Task: estimate the DFT-PBEsol result for cubic SrCu2 (space group Fd-3m).
Answer: E_f 0.1 eV/atom

Task: estimate the PET-MAD-S 1.6 (machine-learned potential) result for CdSiF6 (space group R-3).
Answer: E_f -3.1 eV/atom

Task: estimate the MS2 result for Y3NiAl3Ge2 (space group P-62m).
Answer: E_f -0.8 eV/atom

Task: estimate the r2SCAN-L result for ZrTiV2N2 (space group Pm) (remark: doubtful: it includes the strain energy of another functional's geometry).
Answer: E_f -1.1 eV/atom

Task: estimate the vdW-DF2 result for monoclinic Cd3Cu2ZnO6 (space group C2) (remark: doubtful: it includes the strain energy of another functional's geometry).
Answer: E_f -1.0 eV/atom

Q: What does MACE-MPA-0 (machine-learned potential) give for monoclinic Cs5RbAu4I2 (space group C2/m)?
A: The E_f is -0.8 eV/atom.

Task: estimate the BEEF-vdW result for rhombohedral Pb3MgPtTe5 (space group R3m).
Answer: E_f -0.4 eV/atom

Q: What does DFT-PBEsol give for monoclinic Mg2Ge3O8 (space group C2/m)?
A: The E_f is -2.1 eV/atom.